Computed values

Formula, Space group, Case, Method, Remark, Result
MgHf4N5, Immm, lattice parameters set to MgTi4N5 values, r2SCAN, -, DOS within ~0.2 eV of EF 0.176 states/eV per atom; GH 275.0 GPa; modulus of elasticity (Hill average) 697.9 GPa; Poisson's ratio (Voigt–Reuss–Hill average) 0.269; longitudinal wave velocity of the polycrystalline aggregate 7.854 km/s; polycrystalline transverse sound velocity 4.416 km/s
C6H5BrN2, P-1, under 4 GPa, rVV10, doubtful, conduction-band effective mass 1.34 m_0
CaPt2Au4, I4/mmm, -1.2% uniaxial deformation along [110], r2SCAN, -, unit-cell parameter a 6.865 angstrom; unit-cell edge length c 5.487 angstrom; density 15.65 g/cm^3; mean NN distance 2.783 angstrom; minimum first-shell coordination distance d_min of Pt 2.744 angstrom; distance from Pt to its farthest first-shell neighbor 2.843 angstrom
V6ON5, I4/mmm, lattice parameters set to Nb6ON5 values, HSE06, -, magnetic moment 0.75 μB per atom